Simulation summary

Formula & Symmetry & Case & Method & Remark & Result \\
\hline
LiZr63 & Im-3m & - & r2SCAN & - & mean atomic volume 23 Å^3/atom \\
Sn2SeS & Pmn21 & - & HSE06 & - & calculated smallest valence-to-conduction band separation at the same k-point 1.40 eV; calculated E_g (with SOC) 1.01 eV \\
CuTiO3 & P-1 & - & r2SCAN+U & - & shear modulus 69 GPa; Young's modulus 179 GPa \\
Y7In8VTe16 & R-3m & - & HSEsol & - & density ρ 5.93 g/cc; signed distance to the hull of all other phases (positive above) 46 meV atom⁻¹ \\
Ni2Pd & Immm & (101) surface & RPBE & - & H adsorption energy (RPBE) -0.34 eV \\
KCuPtSe5 & P21/m & - & HSE06 & - & calculated VBM–CBM gap 1.9 eV \\
3C-SiC & F-43m & - & G0W0 with the Wannier-Mott model (from r2SCAN) & with the binding by the Wannier-Mott model & lowest direct excitonic transition energy from G₀W₀ and the Bethe–Salpeter equation 5.95 eV \\
Ca8HfTi15O40 & Cm & - & r2SCANh & - & mean atomic volume 13 Å^3/atom \\